| formula | space group | functional | remark | E_f [eV/atom] |
|---|---|---|---|---|
| HfNbV2C4 | P2/m | rSCAN | doubtful: it includes the strain energy of another functional's geometry | -0.68 |